[r2SCAN] rhombohedral LaAlO3 (R-3c), +1.6% uniaxial strain along [0001], other dimensions held: strain-induced change in total energy = 3.615 meV/atom, uniaxial stress (tension positive) = 6.519 GPa
[r2SCAN] FeV2NbTi2 (C2/m), -3% (100) biaxial strain: strain-induced change in total energy = 23.69 meV/atom, average in-plane stress (tensile positive) = -8.577 GPa
[r2SCAN] Zr2Te3SeCl4 (Cm), shear strain of +1.5% between the [100] and [010] directions: strain-induced change in total energy = 0.518 meV/atom, shear component of the stress tensor = 0.368 GPa
[r2SCAN] Pb5SeTe4 (C2/m), +3% biaxial strain in the (010) plane: strain-induced change in total energy = 14.81 meV/atom, average in-plane stress (tensile positive) = 2.238 GPa
[r²SCAN+D3(BJ)] epsilon-InSe (P-6m2), shear strain of +3.38% between the [1-100] and [0001] directions: strain-induced change in total energy = 0.934 meV/atom, shear component of the stress tensor = 0.289 GPa
[SevenNet-0+D3(BJ) (machine-learned potential)] Al2Se5 (C2/m), uniaxial strain ε = -2% along [010]: strain-induced change in total energy = 2.241 meV/atom, uniaxial stress (tension positive) = -1.444 GPa
[r²SCAN+D3(BJ)] TiZrHfS6 (Cm), uniaxial strain ε = -2.4% along [010]: strain-induced change in total energy = 5.814 meV/atom, uniaxial stress (tension positive) = -3.686 GPa
[MEAM (force field)] AlN (Fm-3m), +1.6% uniaxial strain along [111]: strain-induced change in total energy = 4.104 meV/atom, uniaxial stress (tension positive) = 9.542 GPa